First-principles data

Task: estimate the rSCAN result for InGaAlP3 (P3m1, No. 156).
Answer: volume per atom 22 Å^3/atom

Q: What does PET-OMAD-S (machine-learned potential) give for Nb4RuAlC2 (P-3m1, No. 164)?
A: The B_0 is 197 GPa.

Q: What does BLYP give for Li3AlAs2Mo2O14 (P-1) (+2.4% uniaxial strain along [001])?
A: The calculated smallest valence-to-conduction band gap at the same k-point is 2.833 eV.

Q: What does TPSS give for Ba2HfZrO6 (P4/mmm, No. 123) (-1.5% uniaxial strain along [110], other dimensions held)?
A: The calculated E_gap is 3.5 eV.